- clean W(110), bis(ethylcyclopentadienyl)ruthenium adsorbed, cell footprint 1.13 nm²: transition-state theory on optB88-vdW//r2SCAN+rVV10 (remark: not checked against measurements; crowded by its periodic images; the adsorbed molecule has a nearly broken bond) Arrhenius activation energy for molecular desorption (250 °C) 3.71 eV, log10 of the first-order rate constant for molecular desorption in s⁻¹ at 150 °C -25.3, log10 of the first-order rate constant for molecular desorption in s⁻¹ at 250 °C -16.8, log10 of the first-order rate constant for molecular desorption in s⁻¹ at 350 °C -11.1, log10 of the first-order rate constant for molecular desorption in s⁻¹ at 450 °C -7.0
- amorphous multicomponent oxide with In, Ga and Zn cations in a mole ratio of 5:1:3, O atom (bonded to 2 In and 2 Zn; 3.80 Å from the defect) at interstitial H (charge -1; as a hydroxyl; nearest metals Zn at 2.5 Å, Zn at 2.6 Å, Zn at 2.6 Å, In at 2.9 Å and In at 2.9 Å): DFT (r2SCAN) (remark: such values missed their lab check; a learned potential made the glass; metals trap two of the electrons, and in HSE06 such forms are almost never as stable as charge +1; includes a lasting rearrangement of the glass) C_Q(¹⁷O) 3.00 MHz, electric-field-gradient (EFG) asymmetry η 0.79
- neutral Xe atom interacting with a neutral Hf atom in vacuum, lowest potential curve found, separated-atom asymptote set to zero: scalar-relativistic ωB97M-V (remark: not checked against measurements) energy relative to the separated atoms at R = 0.9 Å 476.2 eV, energy relative to the separated atoms at R = 1 Å 309.3 eV, energy relative to the separated atoms at R = 1.1 Å 205.7 eV
- gaseous BH2(iPr), name: isopropylborane: ωB97M-V//ωB97X-D3(BJ) E(cation//cation) − E(cation//neutral) -1.17 eV